DFT results

## AsGa4PSb2 (P-4m2, tetragonal)
DFT-LDA results
shear modulus (Hill average): 38.09 GPa
Young's modulus (Hill average): 95.59 GPa
elastic constant C11: 120.9 GPa
elastic constant C12: 28.26 GPa
elastic constant C13: 46.40 GPa
elastic constant C33: 101.0 GPa

## Cl4SrZn (I41/a, tetragonal)
DFT-LDA results
calculated band gap: 4.0 eV